Calculated properties

compound; case; theory; remark; mean Nb polar displacement along the a axis [Å]; avg. Nb polar shift ∥ b [Å]; mean Nb polar displacement ⟨uc⟩ [Å]
perovskite-type KNbO₃; pseudomorphic (001) layer, equibiaxial strain 0%, crystal symmetry R3m, pseudocubic axis convention a ≤ b; PBEsol; not checked against measurements; 0.103; 0.103; 0.103